Calculated properties

* tetragonal (P42/nmc) Hf0.5Zr0.5O2 with Lu on 6.25% of the cation sites and compensating vacancies on 1.56% of the O sites, stress-free, one quasi-random Hf15Zr15Lu2O63 cell: r²SCAN+rVV10 mean Bader charge of Lu 2.24 e, mean Bader charge of Hf 2.73 e, mean Bader charge of Zr 2.70 e, mean Bader charge of O -1.36 e
* antipolar o-HfO2 (Pbca) with 12.5% of cation sites occupied by Lu and 12.5% by Ta, unstressed, disorder represented by a single Hf24Lu4Ta4O64 quasirandom cell: r²SCAN+rVV10 mean Bader charge of Lu 2.22 e, mean Bader charge of Hf 2.73 e, mean Bader charge of Ta 3.04 e, mean Bader charge of O -1.35 e
* tetragonal polymorph of HfO2 (P42/nmc) with 12.5% of its cation sites taken by Lu and 12.5% by Nb, unstressed, disorder represented by a single Hf24Lu4Nb4O64 quasirandom cell: r²SCAN+rVV10 mean Bader charge of Lu 2.24 e, mean Bader charge of Hf 2.74 e, mean Bader charge of Nb 2.84 e, mean Bader charge of O -1.35 e
* Hf0.5Zr0.5O2 (polar orthorhombic Pca2₁) doped with Lu on 6.25% of the cation sublattice and charge-balanced by vacancies on 1.56% of O sites, (001) film, -2% biaxial strain, one Hf15Zr15Lu2O63 SQS: r²SCAN+rVV10 mean Bader charge of Lu 2.20 e, mean Bader charge of Hf 2.72 e, mean Bader charge of Zr 2.68 e, mean Bader charge of O -1.36 e
* polar o-HfO2 co-doped on the cation sublattice with Lu (6.25%) and Ta (6.25%), unstressed, disorder represented by a single Hf28Lu2Ta2O64 quasirandom cell: r²SCAN+rVV10 mean Bader charge of Lu 2.22 e, mean Bader charge of Hf 2.73 e, mean Bader charge of Ta 3.04 e, mean Bader charge of O -1.36 e
* polar o-ZrO2 co-doped on the cation sublattice with Lu (12.5%) and Nb (12.5%), unstressed, disorder represented by a single Zr24Lu4Nb4O64 quasirandom cell: r²SCAN+rVV10 mean Bader charge of Lu 2.22 e, mean Bader charge of Zr 2.69 e, mean Bader charge of Nb 2.88 e, mean Bader charge of O -1.33 e
* antipolar o-Hf0.5Zr0.5O2 (Pbca) with 12.5% of cation sites occupied by Lu and 12.5% by Nb, unstressed, disorder represented by a single Hf12Zr12Lu4Nb4O64 quasirandom cell: r²SCAN+rVV10 mean Bader charge of Lu 2.22 e, mean Bader charge of Hf 2.73 e, mean Bader charge of Zr 2.69 e, mean Bader charge of Nb 2.88 e, mean Bader charge of O -1.33 e
* Lu-doped m-ZrO2 (P21/c), 6.25 cat% Lu, with 1.56% compensating O vacancies, unstressed, disorder represented by a single Zr30Lu2O63 quasirandom cell: r²SCAN+rVV10 mean Bader charge of Lu 2.20 e, mean Bader charge of Zr 2.68 e, mean Bader charge of O -1.35 e
* monoclinic (P21/c) HfO2 with Lu on 18.8% of the cation sites and compensating vacancies on 4.69% of the O sites, stress-free, one quasi-random Hf26Lu6O61 cell: r²SCAN+rVV10 mean Bader charge of Lu 2.21 e, mean Bader charge of Hf 2.71 e, mean Bader charge of O -1.37 e
* tetragonal polymorph of ZrO2 (P42/nmc) with 3.12% of its cation sites taken by Lu and 3.12% by Nb, unstressed, disorder represented by a single Zr30LuNbO64 quasirandom cell: r²SCAN+rVV10 mean Bader charge of Lu 2.24 e, mean Bader charge of Zr 2.70 e, mean Bader charge of Nb 2.84 e, mean Bader charge of O -1.34 e
* Lu-Ta co-doped m-Hf0.5Zr0.5O2 (P21/c), 6.25 cat% Lu and 6.25 cat% Ta, unstressed, disorder represented by a single Hf14Zr14Lu2Ta2O64 quasirandom cell: r²SCAN+rVV10 mean Bader charge of Lu 2.21 e, mean Bader charge of Hf 2.72 e, mean Bader charge of Zr 2.68 e, mean Bader charge of Ta 3.04 e, mean Bader charge of O -1.35 e
* Lu-substituted Pbca ZrO2 (antipolar orthorhombic), Lu/(all cations) = 18.8%, compensating O vacancy site fraction = 4.69%, unstressed, disorder represented by a single Zr26Lu6O61 quasirandom cell: r²SCAN+rVV10 (remark: a more distorted form of the stress-free antipolar phase is lower) mean Bader charge of Lu 2.21 e, mean Bader charge of Zr 2.68 e, mean Bader charge of O -1.36 e